Calculated properties

Measurements on Ag (Fm-3m) find a work function of 4.52 eV.
Q: What does PBEsol give for a 2H-Ag(10-10) slab (14.9 Å film)?
A: The vacuum work function is 4.5 eV.

Task: estimate the PBEsol result for a (111) film of ScIn3 (about 13 Å thick, with Ga for the outermost In).
Answer: vacuum work function 4.1 eV

Task: estimate the r²SCAN result for a Mo2As2O(0001) slab (R-3m, No. 166) (6.3 Å film).
Answer: vacuum work function 4.8 eV

Measurements on WSi2 (I4/mmm) find a work function of 4.62 eV.
Q: What does PBEsol give for the (001) surface of tetragonal WSi2 (I4/mmm) (15.6 Å film)?
A: The vacuum work function is 4.6 eV.